Simulation summary

transition-state theory on ωB97M-V//r²SCAN+rVV10 gives the reaction N-H* + Ru(EtCp)2 → N-Ru(EtCp)* + EtCpH (Ru(EtCp)2 = bis(ethylcyclopentadienyl)ruthenium) at a full inhibitor layer of butyltrihydroxysilane (bound by Si(nBu)(OH)3 + NH2* → SiC4H11O3* + NH3; 3.4 per nm²) on amorphous Si<sub>3</sub>N<sub>4</sub> film surface with NH<sub>2</sub> and NH site densities of 4.3 and 4.3 nm⁻², respectively (1.16 nm² cell, gas at 10 Pa) (remark: not checked against measurements; from a constrained structure, not a true saddle; its edge-sharing tetrahedra may be unusually reactive; one patch of a glass that a learned potential made; the final products' energy is unknown; the slab has a lower form; with estimated vibrations) a log10 of the net rate per site in s⁻¹, ignoring competing reactions (150 °C) of -68.3, a log10 of the net rate per site in s⁻¹, ignoring competing reactions (250 °C) of -55.5 and a log10 of the net rate per site in s⁻¹, ignoring competing reactions (350 °C) of -46.8.
RPBE on rescaled rev-vdW-DF2 geometries gives Zr in place of one Si atom in the top plane of the Si-terminated CoSi2(111) surface (remark: the same calculation in rev-vdW-DF2 missed its lab check on pure metals; the thin clean slab is slightly more stable with its upper planes slid) a substitution energy (Zr taken from solid Zr, Si returned to solid Si) of 0.04 eV and a segregation energy (from the like site 6.1 Å deep, negative if this site is favored) of -0.45 eV.
PBEsol gives wurtzite AlN with Ca on 16.7% of the cation sites and Si on 16.7% of the cation sites ((0001) film at 0% biaxial strain, one quasi-random Al32Ca8Si8N48 cell) (remark: the same calculation in r2SCAN+rVV10 missed its lab check) an optical permittivity perpendicular to c of 4.90 and an optical permittivity along c of 5.04.
DD-PBE0 on r²SCAN geometries gives an extra Cu atom in hydrogenated amorphous silicon nitride (SiN:H) with 20% H (mean over cells' lowest sites) (remark: not checked against measurements; the glass is a bond-switching model; the guest binds to a flaw of the glass in some cells) a transition level above valence band (+2/+1) of 0.92 eV and a transition level above valence band (+1/-1) of 3.47 eV.
harmonic transition-state theory on optB88-vdW//rev-vdW-DF2 gives H loss from SiH<sub>2</sub>N(C(CH<sub>3</sub>)(NCH<sub>3</sub>))(CH<sub>3</sub>)* to give SiHN(C(CH<sub>3</sub>)(NCH<sub>3</sub>))(CH<sub>3</sub>)* + H* on the Co(0001) facet (remark: the same calculation in rev-vdW-DF2 missed its lab check on barriers) a log10 of the forward rate constant in s⁻¹ (200 °C) of 11.1, a log10 of the forward rate constant in s⁻¹ (300 °C) of 11.4, a log10 of the forward rate constant in s⁻¹ (400 °C) of 11.6 and a log10 of the backward rate constant in s⁻¹ (300 °C, per site at unit coverages) of 9.9.
r2SCAN gives a freestanding 1.71-nm-thick (100)-oriented thin film of metallic rhodium (space group Fm-3m) (9 atomic layers, 300 K, current along [011]) (remark: not checked against measurements) a ballistic conductance per width of 38.4 G₀/nm, a ballistic conductance per cross-sectional area of 1.74 ×10¹⁵ S/m², a ratio to the bulk's ballistic conductance per area of 0.751 and a ratio to the bulk's conductivity (at the same constant relaxation time) of 0.596.
r²SCAN+rVV10//rev-vdW-DF2 gives CH<sub>2</sub>CNH/TaSi<sub>2</sub>(10-12) (Si-terminated) (remark: the same calculation in rev-vdW-DF2 missed its lab check) an adsorption energy (negative if bound) of -2.65 eV and a formation energy (against CH4(g), NH3(g) and H2(g)) of 2.12 eV.
r²SCAN+rVV10 predicts that the etch step *Ru + *OH + HBr(g) → *Ru-Br + H2O(g) (HBr turning OH into H2O; once the site has reacted with 1 HBr) on Ru(0001), with a quarter layer of O in hcp hollows (2×2) (1.01 nm² cell) (remark: not checked against measurements; a barrierless path may exist; a better way to the gas may need less; a higher saddle may lie on the way; a lower path may exist; other bonds change too; the reference surface relaxed to a lower form; the saddle covers only a later part of the step; the saddle may be that of another motion) has an overall barrier (largest rise from any state to a later one, desorption included) of 0.45 eV.
rev-vdW-DF2//r²SCAN+rVV10 gives the reaction Al* + 3 F* + CF3COOH(g) → Al vacancy + AlF2(CF3COO)(g) + HF(g) at a top Al atom (originally bonded to 3 O and 3 F) on fluorinated α-Al2O3(0001), with 15.3 F per nm² (1.37 nm² cell) (remark: r2SCAN+rVV10 missed its lab check on which materials etch) an overall reaction energy per atom removed of 3.85 eV.
PBE0-D3(BJ) gives the gas-phase reaction Zr(NEt2)4 + NH3 → Zr(NH2)(NEt2)3 + HNEt2 (remark: not checked against measurements) a reaction enthalpy at 298 K of 0.8 kJ/mol and a reaction entropy at 298 K and 1 bar of 44 J/(mol K).
PBEsol predicts that diffusion of the N<sub>O</sub>-V<sub>O</sub> complex in monoclinic zirconium oxide (space group P2<sub>1</sub>/c) (path: the lowest for long-range travel within one plane, charge +1) (remark: a rival form or path lies close; not checked against measurements) has a lowest principal value of the saddle's elastic dipole less the ground state's orientation average (positive if it expands the crystal) of -6.4 eV, a middle principal value of the saddle's elastic dipole less the ground state's orientation average (positive if it expands the crystal) of -0.9 eV and a highest principal value of the saddle's elastic dipole less the ground state's orientation average (positive if it expands the crystal) of 1.6 eV.
ωB97X-D3(BJ) gives gaseous AlMe2(NH2) (name: amidodimethylaluminium) a Hirshfeld charge on the Al atom of 0.58 e, a Hirshfeld charge on each methyl ligand of -0.20 e and a Hirshfeld charge on the amido ligand of -0.19 e.
HSE06 gives Al incorporated on the Zr sublattice adjacent to the O vacancy in hafnium zirconate (space group Pc) (polar orthorhombic phase, Hf and Zr in alternate (001) planes, charge +2, spin 1/2, on the O site with 2 Hf and 2 Zr at a mean 2.19 Å, about C1 symmetry, nucleus: Zr with 7 O at 2.04 to 2.51 Å, 2.51 Å from the atom with the most spin) (remark: the isotropic part lacks core polarization) an axial ⁹¹Zr hyperfine coupling b (A∥ = a + 2b) of -0.31 MHz.
HSE06 at r²SCAN's lattice gives Ba incorporated on the Hf sublattice adjacent to Si incorporated on the Hf sublattice in monoclinic hafnium dioxide (space group P2<sub>1</sub>/c) (charge -2, C1 symmetry, local vibrational mode: the 2nd highest of 2, mainly a stretch of O-Si) (remark: its lab check passed, but had no case like this) a harmonic wavenumber of 880 cm-1.
HISS predicts that a regular Si-Si bond near the interface of SiO2 on Si(001) (0.2 Å into the amorphous SiO2 from interface 2, total charge 0, reaction: Si-Si + H2O → Si-OH + H-Si) (remark: one path at one site in one model; the bonds that change differ from those named; an end point may not be fully relaxed; not checked against measurements) has an energy of the initial state relative to the neutral site alone and H2O in the gas of -0.01 eV, an energy of the transition state relative to the neutral site alone and H2O in the gas of 2.54 eV and an energy of the final state relative to the neutral site alone and H2O in the gas of 0.41 eV.
ωB97M-V//ωB97X-D3(BJ) gives formation of the H⁺ fragment ion from gaseous HO<sub>2</sub>⁺ by neutral loss of O<sub>2</sub> (parent molecule: hydroperoxyl radical) (remark: not checked against measurements) a dissociation energy at 0 K of 4.27 eV.